Calculated properties

- orthorhombic Ir$_2$AlBa$_4$O$_{10}$ (Cmc2$_1$, no. 36): DFT-r2SCAN energy above hull 20 meV/atom, cohesive energy 5.51 eV/atom, density 7.51 g/cm³, formation energy with spin-orbit coupling -2.326 eV/atom